Mn5WZr4 (P4/mmm, tetragonal), in the unit cell of Ti4WMn5; rev-vdW-DF2; total magnetic moment per atom 0.07 μB/atom
CoPS (Pmn21); DFT-HSE06; ΔH_f -0.61 eV per atom